Computed values

GGA-PBEsol predicts that a (11$\bar{2}$0)-oriented anti-CdI2-type Ag$_2$O surface (7.7 Å slab) has an electronic DOS in a window of about ±0.2 eV centered on the Fermi energy of 0.853 states/eV per atom.